At the r2SCAN meta-GGA level, a Si vacancy with added 3 H near the interface of nitrided SiO2 on 4H-SiC(11-20) (4H-SiC side, 2.2 Å from interface no. 1) (remark: one site in one model; a nearby site is lower; a lower state of another sort isn't counted; not checked against measurements) shows a binding energy (positive if bound) relative to 3 separate atoms of interstitial H 6.8 Å into the 4H-SiC (Fermi level at the CBM of 4H-SiC) of 8.31 eV.